First-principles data

formula  case  method  remark  infrared intensity per cell for polarization perpendicular to the surface [km/mol]
Si(110) surface with all other sites capped by H  band of the Si-H stretch of SiH bonded to three Si (one mode per cell) at the reacting site after the step Cl* + H* → HCl(g) (at two top atoms that face each other across a trough (Ge-Cl and Ge-H)), 1.3 nm² cell  PBEsol  not checked against measurements; the product may have lower forms  6.8
amorphous Si3N4 surface carrying 4.3 × 10¹⁴ NH2/cm² and 4.3 × 10¹⁴ NH/cm²  band of the antisymmetric deformation of CH3 bonded to Si (6 modes per cell) at the reacting site after the step N-H* + SiMe3(NMe2) → N-SiMe3* + HNMe2, 1.2 nm² cell  r2SCAN+rVV10  not checked against measurements; one small patch, and a learned potential made the glass; the product may have lower forms  5.3
bare molybdenum (110) substrate  band of the C-H stretch of CH bonded to two C and O (one mode per cell) at the reacting site after the step AlMe2(OiPr) → AlMe(OiPr)* + Me*, 1.1 nm² cell  rev-vdW-DF2  not checked against measurements; the product may have lower forms  16
amorphous InGaZnO4 slab bearing 6.9 OH per square nanometer of surface  band of the O-H stretch of OH bonded to Ga and In (2 modes per cell) at the reacting site before the step O-H* + AlMe3 → O-AlMe2* + CH4, 1.2 nm² cell  r2SCAN+rVV10  not checked against measurements; one small patch, and a learned potential made the glass  44